Calculated properties

crystal  system  functional  remark  energy relative to 0.5 rock-salt MgO + 0.5 rock-salt SrO [meV per formula unit]
MgO in the rock-salt structure with Sr occupying 8 of the 16 Mg sites in the cell  a single unstressed quasi-random cell  DFT (LDA)  not checked against measurements  399.1